First-principles data

ZnAs (space group F-43m) | r2SCAN+rVV10 | transparency bandwidth above the lowest plasmon energy: 0.00 eV | energy width of the hyperbolic regime: 0.00 eV | CIELAB chroma C*_ab: 20 | L* value: 90 | a* (redness/greenness): -4 | b* value: 20
monoclinic CsRbI₃ (space group Cm, monoclinic) | r2SCAN+rVV10 | transparency bandwidth above the lowest plasmon energy: 2.15 eV | energy width of the hyperbolic regime: 2.60 eV | CIELAB chroma C*_ab: 7 | L* value: 66 | a* (redness/greenness): -2 | b* value: 7